First-principles data

crystal & symmetry & theory & electron effective mass [m_e] \\
\hline
tetragonal HfMg$_2$O$_6$Zr & P4/mmm, No. 123 & PBE & 0.24 \\